DFT results

1. a-SiO$_{2}$ with a surface OH coverage of 4.1 per nm², reaction O-H* + Hf(OtBu)4 → O-Hf(OtBu)3* + tBuOH (Hf(OtBu)4 = tetrakis(tert-butoxo)hafnium) at a full inhibitor layer of bis(dimethylamino)dimethylsilane (bound by SiMe2(NMe2)2 + H* → SiC4H12N* + C2H7N; 2.1 per nm²), less one molecule per cell,, 1.45 nm² slab cell, gas phase at 10 Pa: transition-state theory on r²SCAN+rVV10 (remark: not checked against measurements; crowded by its periodic images; one patch of a glass that a learned potential made; the reference layer relaxed to a lower form; the slab has a lower form; with estimated vibrations) Arrhenius E$_{a}$ of the reaction from the adsorbed state at 250 °C 0.52 eV, log10 A (s⁻¹), reaction from the adsorbed state, 250 °C 11.6, common logarithm of the forward reaction rate coefficient (per second, from the adsorbed state) at 250 °C 6.6
2. AlN, (N$_{\mathrm{i}}$–Si$_{\mathrm{Al}}$) defect complex, global-minimum configuration found for each charge state: DD-r²SCAN (remark: not checked against measurements) ε(0/+1) − E$_{v}$ 2.22 eV, pressure derivative of the (+1/0) level position above the valence-band maximum -2 meV/GPa, ∂(E$_{CBM}$ − ε(+1/0))/∂P 46 meV/GPa
3. reaction Co(tmeda)Cl* + Al(CH3)3Cl* → Co(tmeda)(CH3)Cl* + Al(CH3)2Cl* on Al/Co-terminated CoAl(110), tmeda: tetramethylethylenediamine: harmonic transition-state theory on r²SCAN+rVV10//rev-vdW-DF2 (remark: the same calculation in rev-vdW-DF2 missed its lab check on barriers; the energy of spin polarization is rev-vdW-DF2's; may be too high, as its change with spin is borrowed; only an estimate, as no saddle converged; the slab's lower magnetic state isn't used) log10 of the backward rate constant in site⁻¹ s⁻¹ at 300 °C and unit coverages 3.7
4. a-InZnO (In:Zn = 1:2), O atom (of a hydroxyl; neighbours Zn at 2.04 Å (which has 4 O), In at 2.17 Å (6 O), In at 2.24 Å (5 O); H at 0.979 Å; 0.98 Å from the defect) at interstitial H (charge +1; as a hydroxyl; nearest metals Zn at 2.5 Å, In at 2.5 Å, In at 2.7 Å, In at 2.7 Å and In at 2.8 Å): LAK on r²SCAN geometries (remark: such values missed their lab check; a learned potential made the glass) ¹⁷O quadrupole coupling C_Q (eQV_zz/h) -6.15 MHz, η (EFG) 0.33
5. gas-phase oxidative addition IrCp + SiH2Cl2 → IrH(SiHCl2)Cp: collision theory for hard spheres 5 Å across (remark: not checked against measurements; no saddle was found, and the real rate may be far lower; needs a change of spin, so may be far slower; may be far slower at low pressure) log10 k (upper bound, k in cm³ molecule⁻¹ s⁻¹, singlet path, high-pressure limit, 100 °C) -9.6, log10 k (upper bound, k in cm³ molecule⁻¹ s⁻¹, singlet path, high-pressure limit, 200 °C) -9.5, log10 k (upper bound, k in cm³ molecule⁻¹ s⁻¹, singlet path, high-pressure limit, 300 °C) -9.5, log10 k (upper bound, k in cm³ molecule⁻¹ s⁻¹, singlet path, high-pressure limit, 400 °C) -9.5
6. bare Co(0001), reaction AcOH → OAc* + H* (by O-H scission; AcOH = acetic acid), 0.84 nm² cell: r²SCAN+rVV10 d$_{TS}$(O–H) of the bond cleaved in the reaction 1.31 Å, minimum possible magnitude of the transition state's imaginary frequency 1210 cm^-1, zero-point vibrational energy (ZPVE) correction to the transition-state energy vs separated reactants -0.19 eV
7. the aqueous equilibrium [Al(H2O)6]³⁺ + C7H5O2⁻ ⇌ [Al(C7H5O2)(H2O)5]²⁺ + H2O, ligand, in any protonation state: benzoate: ωB97M-V/SMD//B3LYP-D4 with 12 explicit outer waters plus a DLPNO-CCSD(T) correction found without them (remark: the same calculation in ωB97M-V/SMD missed its lab check; the method's mean absolute error on like measurements is 2.3 log units) log K for binding at 25 °C 3.3
8. intermediate in the aqueous cleavage of the Zn-O bond of Zn(OH)(H2O)2-OGa(OH)2(H2O) (a cluster model of an oxide of In, Ga, Zn or Sn, such as IGZO or ITO) by H2O2 (keeping its O-O bond), 3 further explicit waters, etchant at 1 mol/L, a path on which the metal first binds the new group; at this point: with the bond whole and a new group other than water on the metal: B3LYP-D4/C-PCM Zn(central)–O(leaving) bond length 2.014 Å